Computed values

Crystal & System & Theory & Minimum N-Cu distance between adsorbate N and surface Cu [angstrom] \\
\hline
atomic N adsorbed on Cu(100), with half a layer of Cl in fourfold hollows (c(2×2)) & coverage 0.99 per nm² & vdW-DF2 & 1.96 \\